TbH₂Br (R3̄m, No. 166)
functional: DFT (r2SCAN)
mean electron effective mass: 0.80 electron masses

Sc4C3 (I-43d)
functional: HSE06 with spin-orbit coupling where it matters, over all directions
mean electron effective mass: 0.38 electron masses